Simulation summary

Within r2SCAN meta-GGA, TlCl (thallium chloride) (Fm3̄m) is found to have a density-of-states mass of the electrons of 0.914 mₑ, an electron mass in the lightest direction of 0.368 mₑ, an electron mass in the heaviest direction of 0.368 mₑ, an electrons' distance to the next band at their edge of 2.47 eV, a density-of-states mass of the holes of 1.237 mₑ and a hole mass in the lightest direction of 0.512 mₑ. As measured, TlCl (Pm-3m) has an electron mass of 0.56 m_e (polaron mass, low temperature, cyclotron resonance). As measured, TlCl (phase not stated) has a hole mass of 0.58 m_e (longitudinal, polaron mass, 100 ellipsoid, at 5 K or lower, cyclotron resonance).

Within r2SCAN+rVV10, CaAl2P2 (R-3m) is found to have a density-of-states mass of the electrons of 1.56 mₑ, an electron mass in the lightest direction of 0.26 mₑ, an electron mass in the heaviest direction of 2.62 mₑ, an electrons' distance to the next band at their edge of 0.43 eV, a density-of-states mass of the holes of 0.35 mₑ and a hole mass in the lightest direction of 0.12 mₑ.

NaTiON (Pmmn) was studied in r2SCAN meta-GGA, where its density-of-states mass of the electrons equals 1.28 mₑ, its electron mass in the lightest direction equals 0.21 mₑ, its electrons' distance to the next band at their edge equals 1.98 eV, its density-of-states mass of the holes equals 1.69 mₑ, its hole mass in the lightest direction equals 0.27 mₑ and its holes' distance to the next band at their edge equals 0.63 eV.

Within r2SCAN+rVV10, Pa2SnO6 (P-31m) is found to have a density-of-states mass of the electrons of 4.67 mₑ, an electron mass in the lightest direction of 3.33 mₑ, an electron mass in the heaviest direction of 3.74 mₑ, an electrons' distance to the next band at their edge of 0.63 eV, a density-of-states mass of the holes of 1.50 mₑ and a hole mass in the lightest direction of 0.67 mₑ.

Hg₂GeO₄ (Fddd) was studied in r2SCAN+rVV10, where its density-of-states mass of the electrons equals 0.44 mₑ, its electron mass in the lightest direction equals 0.25 mₑ, its electron mass in the heaviest direction equals 0.64 mₑ, its electrons' distance to the next band at their edge equals 3.01 eV, its density-of-states mass of the holes equals 4.62 mₑ and its hole mass in the lightest direction equals 2.79 mₑ.

Within r2SCAN+rVV10, CaBi₂Br₂ (calcium bismuth bromide) (P3̄m1) is found to have a density-of-states mass of the electrons of 0.11 mₑ, an electron mass in the lightest direction of 0.06 mₑ, an electron mass in the heaviest direction of 0.39 mₑ, an electrons' distance to the next band at their edge of 1.52 eV, a density-of-states mass of the holes of 1.43 mₑ and a hole mass in the lightest direction of 0.25 mₑ.

Within r2SCAN+rVV10, Cs2ZrO3 (Cmcm) is found to have a density-of-states mass of the electrons of 1.04 mₑ, an electron mass in the lightest direction of 0.66 mₑ, an electron mass in the heaviest direction of 3.36 mₑ, an electrons' distance to the next band at their edge of 0.98 eV, a density-of-states mass of the holes of 7.07 mₑ and a hole mass in the lightest direction of 1.96 mₑ.

Zn₂S₂O₄ (I4̄2d) was studied in r2SCAN meta-GGA, where its density-of-states mass of the electrons equals 0.38 mₑ, its electron mass in the lightest direction equals 0.34 mₑ, its electron mass in the heaviest direction equals 0.42 mₑ, its electrons' distance to the next band at their edge equals 2.32 eV, its density-of-states mass of the holes equals 10.31 mₑ and its hole mass in the lightest direction equals 3.37 mₑ.

Within r2SCAN meta-GGA, ordered BiSI₀.₅Br₀.₅ (Pmc2₁) is found to have a density-of-states mass of the electrons of 1.28 mₑ, an electron mass in the lightest direction in r2SCAN of 0.27 mₑ, an electron mass in the heaviest direction of 1.33 mₑ, an electrons' distance to the next band at their edge of 0.18 eV, a density-of-states mass of the holes of 3.43 mₑ and a hole mass in the lightest direction of 1.13 mₑ.

CrAgGeS₄ (Pm) was studied in r2SCAN meta-GGA, where its density-of-states mass of the electrons equals 0.73 mₑ, its electron mass in the lightest direction equals 0.67 mₑ, its electron mass in the heaviest direction equals 0.90 mₑ, its electrons' distance to the next band at their edge equals 1.21 eV, its density-of-states mass of the holes equals 2.22 mₑ and its hole mass in the lightest direction equals 0.47 mₑ.

ScBiO₂Br₂ (Pmma) was studied in r2SCAN+rVV10, where its density-of-states mass of the electrons equals 0.83 mₑ, its electron mass in the lightest direction equals 0.60 mₑ, its electron mass in the heaviest direction equals 1.42 mₑ, its electrons' distance to the next band at their edge equals 0.07 eV, its density-of-states mass of the holes equals 3.54 mₑ and its hole mass in the lightest direction equals 0.66 mₑ.

Within r2SCAN+rVV10, KCaIBr2 (Cmcm) is found to have a density-of-states mass of the electrons of 1.02 mₑ, an electron mass in the lightest direction of 0.45 mₑ, an electron mass in the heaviest direction of 2.36 mₑ, an electrons' distance to the next band at their edge of 0.22 eV, a density-of-states mass of the holes of 3.63 mₑ and a hole mass in the lightest direction of 0.46 mₑ.

Within r2SCAN meta-GGA, MnThSe₃ (manganese thorium selenide) (Cmcm) is found to have a density-of-states mass of the electrons of 1.23 mₑ, an electron mass in the lightest direction of 1.04 mₑ, an electron mass in the heaviest direction of 1.39 mₑ, an electrons' distance to the next band at their edge of 0.67 eV, a density-of-states mass of the holes of 0.61 mₑ and a hole mass in the lightest direction of 0.24 mₑ.

BeGa₂O₄ (beryllium gallium oxide) (P2₁/m) was studied in r2SCAN meta-GGA, where its density-of-states mass of the electrons equals 0.37 mₑ, its electron mass in the lightest direction equals 0.36 mₑ, its electron mass in the heaviest direction equals 0.41 mₑ, its electrons' distance to the next band at their edge equals 2.17 eV, its density-of-states mass of the holes equals 6.76 mₑ and its hole mass in the lightest direction equals 2.23 mₑ.

Within r2SCAN meta-GGA, rosiaite-type CaSb₂O₆ is found to have a density-of-states mass of the electrons of 0.421 mₑ, an electron mass in the lightest direction of 0.377 mₑ, an electron mass in the heaviest direction of 0.558 mₑ, an electrons' distance to the next band at their edge of 3.13 eV, a density-of-states mass of the holes of 7.533 mₑ and a hole mass in the lightest direction of 2.583 mₑ.

Sn2WO6 (P3) was studied in r2SCAN+rVV10, where its density-of-states mass of the electrons equals 1.33 mₑ, its electron mass in the lightest direction equals 0.74 mₑ, its electron mass in the heaviest direction equals 4.77 mₑ, its electrons' distance to the next band at their edge equals 1.33 eV, its density-of-states mass of the holes equals 1.87 mₑ and its hole mass in the lightest direction equals 0.72 mₑ.